Simulation summary

Cu<sub>4</sub>Sc<sub>3</sub>Sn<sub>2</sub> (space group P31m)
functional: HSE06
D(E) averaged from about 0.4 eV below to about 0.4 eV above E<sub>F</sub>: 0.440 states/eV per atom

Sr4Ca4Mg3Ag (space group P1)
functional: r2SCAN
average distance d<sub>avg</sub> from Mg to the 8 nearest atoms: 3.480 angstrom